| formula | system | functional | remark | result |
|---|---|---|---|---|
| SiHMe3 adsorbed on β-Si3N4(0001) with 6.0 OH and 6.0 NH per nm² | adsorbed without dissociation, 0.67/nm² | r²SCAN+rVV10 | the surface is metastable, as it has a lower form | shortest adsorbate-surface H···H contact (non-bonded) 2.13 Å |
| HF on the fully Si–H terminated Si(111) surface | adsorbed without dissociation, 0.87/nm² | r²SCAN+rVV10 | - | shortest adsorbate-surface H···H contact (non-bonded) 1.64 Å; largest change in F-H bond length on adsorption 0.010 Å |